Cmc21 MoP2(021) on P41212 MgAs4(100) by r2SCAN+rVV10 (remark: this method failed a lab check: work of separation) => W<sub>sep</sub> 1.23 J m⁻²
BaZr<sub>0.75</sub>Ge<sub>0.25</sub>O<sub>3</sub>/PbHf<sub>0.75</sub>Ge<sub>0.25</sub>O<sub>3</sub> heterojunction, (001) orientation, at the in-plane lattice constant of PbHf<sub>0.75</sub>Ge<sub>0.25</sub>O<sub>3</sub> by a dielectric-dependent hybrid with spin–orbit coupling (remark: this method failed a lab check: barrier for electrons) => conduction band offset E<sub>c</sub>(PbHf<sub>0.75</sub>Ge<sub>0.25</sub>O<sub>3</sub>) − E<sub>c</sub>(BaZr<sub>0.75</sub>Ge<sub>0.25</sub>O<sub>3</sub>) -1.20 eV
PtSi(100) on a CaMg<sub>2</sub>As<sub>2</sub>(0001) substrate by r2SCAN+rVV10 (remark: this method failed a lab check: work of separation) => W<sub>sep</sub> 1.74 J m⁻²
bilayer with InOBr on top of GaS by r2SCAN+rVV10 => E<sub>bind</sub> 10.7 meV/Å², interlayer spacing 3.44 angstrom, interfacial dipole 0.0110 eV
P213 CoSi(100) on Pnnm Pd2B(010) by r2SCAN+rVV10 => W<sub>sep</sub> 2.79 J m⁻², shortest interatomic distance across the interface 1.98 angstrom, work function difference (CoSi minus Pd<sub>2</sub>B) 0.0147 eV
rhombohedral MoS<sub>2</sub>(0001) on a GaS(0001) substrate by r2SCAN+rVV10 => W<sub>sep</sub> 0.268 J m⁻², shortest interatomic distance across the interface 3.44 angstrom, interfacial dipole 0.0706 eV
NiSi(001) on a cubic SrZrO<sub>3</sub>(100) substrate by r2SCAN+rVV10 (remark: this method failed a lab check: work of separation) => W<sub>sep</sub> 1.80 J m⁻²
AgNbO<sub>3</sub>/NaNbO<sub>3</sub> heterojunction, (001) orientation, at the in-plane lattice constant of CaHfO<sub>3</sub> by a dielectric-dependent hybrid with spin–orbit coupling (remark: this method failed a lab check: barrier for electrons) => conduction band offset E<sub>c</sub>(NaNbO<sub>3</sub>) − E<sub>c</sub>(AgNbO<sub>3</sub>) 0.249 eV
SrSn<sub>2</sub>As<sub>2</sub>(0001) on an Ag<sub>2</sub>BaSnS<sub>4</sub>(100) substrate by r2SCAN+rVV10 (remark: this method failed a lab check: work of separation) => W<sub>sep</sub> 0.332 J m⁻²
Ti3La on amorphous ZrO2 by r²SCAN (remark: a learned potential made the glass) => metal work function after separation from the dielectric 2.99 eV, unrelaxed work of separation 3.86 J m⁻²
P-31m Ta2N(0001) on Pm-3m MgPd(110), fit 4 by r2SCAN+rVV10 => W<sub>sep</sub> 3.51 J m⁻², shortest interatomic distance across the interface 2.57 angstrom, work function difference (Ta<sub>2</sub>N minus MgPd) 0.952 eV
Y<sub>2</sub>C(10-14) on an AlInN<sub>2</sub>(110) [wurtzite (10-10)] substrate by r2SCAN+rVV10 (remark: this method failed a lab check: work of separation) => W<sub>sep</sub> 2.10 J m⁻²
ZnS<sub>0.1875</sub>Te<sub>0.8125</sub>/MgS<sub>0.1875</sub>Se<sub>0.8125</sub> heterojunction, (001) orientation, at the in-plane lattice constant of InP by HSE06 with spin–orbit coupling => conduction band offset E<sub>c</sub>(MgS<sub>0.1875</sub>Se<sub>0.8125</sub>) − E<sub>c</sub>(ZnS<sub>0.1875</sub>Te<sub>0.8125</sub>) -0.0491 eV, valence band offset E<sub>v</sub>(ZnS<sub>0.1875</sub>Te<sub>0.8125</sub>) − E<sub>v</sub>(MgS<sub>0.1875</sub>Se<sub>0.8125</sub>) 1.79 eV, calculated band gap E<sub>g</sub> of ZnS<sub>0.1875</sub>Te<sub>0.8125</sub> 1.87 eV, calculated band gap E<sub>g</sub> of MgS<sub>0.1875</sub>Se<sub>0.8125</sub> 3.61 eV
NiGe on AlGaAs2(001) by r²SCAN => γ<sub>int</sub> 1.22 J m⁻²
Al<sub>5</sub>C<sub>3</sub>N(0001) with a ZnV<sub>2</sub>O<sub>6</sub>(10-1) overlayer by r2SCAN+rVV10 with HSE06 band edges => valence band offset E<sub>v</sub>(ZnV<sub>2</sub>O<sub>6</sub>) − E<sub>v</sub>(Al<sub>5</sub>C<sub>3</sub>N) -2.71 eV, conduction band offset E<sub>c</sub>(ZnV<sub>2</sub>O<sub>6</sub>) − E<sub>c</sub>(Al<sub>5</sub>C<sub>3</sub>N) -1.42 eV
Zr<sub>3</sub>SiO<sub>8</sub> [I-42m] by r2SCAN, harmonic => min. optical phonon freq. at Γ (DFT-r2SCAN, neg. if imag.) 131 cm-1, highest Γ-point phonon frequency without LO-TO splitting (r2SCAN) 847 cm-1, minimum r2SCAN phonon frequency at cell-doubling zone-boundary points (negative if imaginary) 25 cm-1, most negative vibrational frequency with the r2SCAN meta-GGA (0 if all frequencies are real) 0 cm-1, ω<sub>max</sub> (r2SCAN) 927 cm-1, average phonon frequency ⟨ω⟩ calculated with r2SCAN 423 cm-1
Bi<sub>2</sub>GeO<sub>5</sub> [Cmc2<sub>1</sub>] by HSE => calculated direct band gap 3.86 eV, calculated band-gap energy (incl. SOC) 3.48 eV; vs measured: Bi2GeO5 (orthorhombic, Cmc21): optical gap 3.35 eV (powder, nanostructure, from absorption edge near 370 nm, nanosheet microflowers, UV-vis diffuse reflectance)
Pnnm RuSb2(101) on Pa-3 MgTe2(110) by r2SCAN+rVV10 with HSE06 band edges => valence band offset E<sub>v</sub>(RuSb<sub>2</sub>) − E<sub>v</sub>(MgTe<sub>2</sub>) 0.648 eV, conduction band offset E<sub>c</sub>(RuSb<sub>2</sub>) − E<sub>c</sub>(MgTe<sub>2</sub>) -0.573 eV
In<sub>0.5</sub>Al<sub>0.4375</sub>Ga<sub>0.0625</sub>As/InAs<sub>0.1875</sub>P<sub>0.8125</sub> heterojunction, (001) orientation, at the in-plane lattice constant of InP by HSE06 with spin–orbit coupling => conduction band offset E<sub>c</sub>(InAs<sub>0.1875</sub>P<sub>0.8125</sub>) − E<sub>c</sub>(In<sub>0.5</sub>Al<sub>0.4375</sub>Ga<sub>0.0625</sub>As) -0.220 eV, valence band offset E<sub>v</sub>(In<sub>0.5</sub>Al<sub>0.4375</sub>Ga<sub>0.0625</sub>As) − E<sub>v</sub>(InAs<sub>0.1875</sub>P<sub>0.8125</sub>) 0.0835 eV, calculated band gap E<sub>g</sub> of In<sub>0.5</sub>Al<sub>0.4375</sub>Ga<sub>0.0625</sub>As 1.30 eV, calculated band gap E<sub>g</sub> of InAs<sub>0.1875</sub>P<sub>0.8125</sub> 1.17 eV
W(110) on an YF<sub>3</sub>(001) substrate by r2SCAN+rVV10 => interfacial separation 2.07 angstrom
I-42d ZnGeP2(110) on Pa-3 MgSe2(100) by r2SCAN+rVV10 => W<sub>sep</sub> 0.657 J m⁻², shortest interatomic distance across the interface 2.24 angstrom, interfacial dipole 0.280 eV
R32 Ni3Se2(01-12) on Pmn21 Cu2ZnSiS4(010) by r2SCAN+rVV10 with HSE06 band edges (remark: this method failed a lab check: a barrier's change between two metals on one substrate) => Schottky barrier Φ<sub>n</sub> 1.96 eV, Schottky barrier Φ<sub>p</sub> 0.739 eV
KYS<sub>2</sub>(10-14) on a LiZnP(110) substrate by r2SCAN+rVV10 => W<sub>sep</sub> 0.768 J m⁻², shortest interatomic distance across the interface 2.38 angstrom, interfacial dipole -0.666 eV
Fmmm Rb2P3(011) on Fm-3m LiH(100) by r2SCAN+rVV10 => W<sub>sep</sub> 0.255 J m⁻², shortest interatomic distance across the interface 2.67 angstrom, interfacial dipole -1.06 eV